Calculated properties

At the PBEsol level, layered perovskite K2SrTa2O7 (uniaxial ε_[110] = -3%, ε⊥ = 0) shows a hole mass (harmonic mean over directions) of 1.855 m_e, an energy relative to the unstrained cell of 10.73 meV/atom and a uniaxial stress, positive in tension of -8.257 GPa.
According to LDA, S1 Sb2 Te2 in Cm has a hole mass (harmonic mean over directions) of 0.357 m_e.
At the LDA level, defect chalcopyrite CdAl2Se4 shows a hole mass (harmonic mean over directions) of 0.369 m_e.
According to r2SCAN+rVV10, Ge2 H4 O2 S1 Se1 in Pc has a hole mass (harmonic mean over directions) of 1.219 m_e.
At the r²SCAN level, Mg2NCl in R-3m (remark: doubtful) shows a hole mass (harmonic mean over directions) of 0.705 m_e.
At the r2SCAN+D3(BJ) level, ordered GaSe0.5S0.5 in R3m (-1% equibiaxial strain in (0001)) shows a hole mass (harmonic mean over directions) of 0.414 m_e, an energy relative to the unstrained cell of 2.115 meV/atom and a mean in-plane stress, positive in tension of -1.403 GPa.
At the rVV10 level, CH4N2Se in P-421m (+3% (001) biaxial strain, out-of-plane dimension fixed) (remark: doubtful) shows a hole mass (harmonic mean over directions) of 2.222 m_e.
According to TASK, CH3GeNO in Pnma (P = 6 GPa) has a hole mass (harmonic mean over directions) of 2.346 m_e.
According to r²SCAN, YSc4GaN6 in P2/m has a hole mass (harmonic mean over directions) of 0.395 m_e.
According to LDA, AtBr2F in Cmc21 has a hole mass (harmonic mean over directions) of 1.264 m_e.
According to MS2, Al1 In1 La2 O6 in R-3 (remark: doubtful) has a hole mass (harmonic mean over directions) of 1.782 m_e.
According to rVV10, C3H20N4O10 in Fmm2 (P = 4 GPa) (remark: doubtful) has a hole mass (harmonic mean over directions) of 5.097 m_e.